{"compound": "interstitial F in amorphous In-Zn oxide (In:Zn = 1:2)", "system": "charge -1, as a fluoride ion, with F bonded to In at 2.21 Å, In at 2.23 Å, Zn at 2.33 Å", "method": "r2SCAN meta-GGA", "remark": "a learned potential made the glass", "highest harmonic frequency from a partial Hessian of the defect atoms only [cm^-1]": 340, "Bader partial charge on that fluorine [e]": -0.81}
{"compound": "nitrogen incorporated in place of oxygen in an amorphous InGaZnO4 network quenched at 270 kelvin per picosecond", "system": "charge -1, as a nitride ion, with N bonded to Ga at 1.85 Å, Ga at 1.90 Å, Zn at 2.01 Å, In at 2.21 Å", "method": "r2SCAN meta-GGA", "remark": "a learned potential made the glass", "highest harmonic frequency from a partial Hessian of the defect atoms only [cm^-1]": 741, "Bader partial charge on that nitrogen [e]": -1.60}
{"compound": "Cl on O's site in amorphous In-Zn oxide (In:Zn = 5:1)", "system": "charge +1, as a chloride ion, with Cl bonded to In at 2.65 Å, In at 2.77 Å, In at 2.81 Å, In at 2.88 Å", "method": "r2SCAN meta-GGA", "remark": "a learned potential made the glass", "highest harmonic frequency from a partial Hessian of the defect atoms only [cm^-1]": 249, "Bader partial charge on that chlorine [e]": -0.69}